According to r2SCAN, monoclinic AgAuZn$_2$ (space group Cm, no. 8) has an interband ε$_2$ at 3 eV of 10 and an interband ε$_2$ at 5 eV of 3.7.

At the r2SCAN level, Ti4Nb2In2C (space group I4/mmm) shows an interband ε$_2$ at 3 eV of 16 and an interband ε$_2$ at 5 eV of 11.

According to r2SCAN, orthorhombic LuSn$_2$ (space group Cmcm, no. 63) has an interband ε$_2$ at 0.5 eV of 71, an interband ε$_2$ at 0.75 eV of 54, an interband ε$_2$ at 1 eV of 39, an interband ε$_2$ at 1.25 eV of 27, an interband ε$_2$ at 1.5 eV of 26 and an interband ε$_2$ at 2 eV of 20.

According to r2SCAN, cubic MnNi$_7$ (space group Fm$\bar{3}$m, no. 225) has an interband ε$_2$ at 0.5 eV of 42, an interband ε$_2$ at 0.75 eV of 34, an interband ε$_2$ at 1 eV of 28, an interband ε$_2$ at 1.25 eV of 28, an interband ε$_2$ at 1.5 eV of 24 and an interband ε$_2$ at 2 eV of 18.

At the r2SCAN level, tetragonal LaRhAg$_2$ (space group I4/mmm, no. 139) shows an interband ε$_2$ at 0.5 eV of 3.1, an interband ε$_2$ at 0.75 eV of 12, an interband ε$_2$ at 1 eV of 15, an interband ε$_2$ at 1.25 eV of 18, an interband ε$_2$ at 1.5 eV of 18 and an interband ε$_2$ at 2 eV of 18.

At the r²SCAN+rVV10 level, monoclinic SnIrS$_3$ (space group P2$_1$/m, no. 11) shows an interband ε$_2$ at 0.5 eV of 5.3, an interband ε$_2$ at 0.75 eV of 6.0, an interband ε$_2$ at 1 eV of 7.0, an interband ε$_2$ at 1.25 eV of 10, an interband ε$_2$ at 1.5 eV of 9.7 and an interband ε$_2$ at 2 eV of 15.

According to r2SCAN, orthorhombic Ba$_2$Pt$_8$As (space group Amm2, no. 38) has an interband ε$_2$ at 0.5 eV of 71, an interband ε$_2$ at 0.75 eV of 50, an interband ε$_2$ at 1 eV of 42, an interband ε$_2$ at 1.25 eV of 30, an interband ε$_2$ at 1.5 eV of 28 and an interband ε$_2$ at 2 eV of 22.

According to r2SCAN, hexagonal Sc$_4$GaSnC$_2$ (space group P$\bar{6}$m2, no. 187) has an interband ε$_2$ at 0.5 eV of 6.7, an interband ε$_2$ at 0.75 eV of 17, an interband ε$_2$ at 1 eV of 14, an interband ε$_2$ at 1.25 eV of 19, an interband ε$_2$ at 1.5 eV of 20 and an interband ε$_2$ at 2 eV of 15.

At the r2SCAN level, tetragonal LaPd$_2$Al$_2$ (space group P4/nmm, no. 129) shows an interband ε$_2$ at 3 eV of 5.2 and an interband ε$_2$ at 5 eV of 6.1.

At the r²SCAN+rVV10 level, rhombohedral Ac$_2$SI$_2$ (space group R$\bar{3}$m, no. 166) shows an interband ε$_2$ at 3 eV of 0.97 and an interband ε$_2$ at 5 eV of 2.7.

According to r2SCAN, hexagonal MgHfGa (space group P6$_3$/mmc, no. 194) has an interband ε$_2$ at 0.5 eV of 24, an interband ε$_2$ at 0.75 eV of 20, an interband ε$_2$ at 1 eV of 34, an interband ε$_2$ at 1.25 eV of 29, an interband ε$_2$ at 1.5 eV of 23 and an interband ε$_2$ at 2 eV of 19.

According to r2SCAN, orthorhombic Mg$_2$CuZn (space group Cmcm, no. 63) has an interband ε$_2$ at 0.5 eV of 58, an interband ε$_2$ at 0.75 eV of 48, an interband ε$_2$ at 1 eV of 66, an interband ε$_2$ at 1.25 eV of 71, an interband ε$_2$ at 1.5 eV of 46 and an interband ε$_2$ at 2 eV of 23.

At the r2SCAN level, Mo2Pd3Pt2 (space group C2/m) shows an interband ε$_2$ at 0.5 eV of 127, an interband ε$_2$ at 0.75 eV of 85, an interband ε$_2$ at 1 eV of 68, an interband ε$_2$ at 1.25 eV of 60, an interband ε$_2$ at 1.5 eV of 49 and an interband ε$_2$ at 2 eV of 36.

At the r2SCAN level, Y2RhAl8 (space group P4/mmm) shows an interband ε$_2$ at 3 eV of 17 and an interband ε$_2$ at 5 eV of 10.

At the r2SCAN level, monoclinic Sc$_4$Zn$_2$Al$_5$ (space group P2/m, no. 10) shows an interband ε$_2$ at 0.5 eV of 95, an interband ε$_2$ at 0.75 eV of 57, an interband ε$_2$ at 1 eV of 30, an interband ε$_2$ at 1.25 eV of 20, an interband ε$_2$ at 1.5 eV of 17 and an interband ε$_2$ at 2 eV of 16.

At the r²SCAN+rVV10 level, hexagonal CaTiSe$_3$ (space group P6$_3$/mmc, no. 194) shows an interband ε$_2$ at 3 eV of 8.3 and an interband ε$_2$ at 5 eV of 7.8.